Simulation summary

crystal; case; method; remark; ¹⁷O C_Q [MHz]
amorphous InGaZnO4 (cooled at 270 K/ps); "O atom (bonded to 1 In and 2 Ga; 3.35 Å from the defect) at an O vacancy (charge +2; the missing O was bonded to 1 In and 3 Zn; nearest metals Zn at 1.9 Å, Zn at 2.1 Å, In at 2.6 Å, Zn at 2.9 Å and Ga at 3.3 Å)"; HSE06 on r²SCAN geometries; "such values missed their lab check; a learned potential made the glass; includes a lasting rearrangement of the glass"; 5.09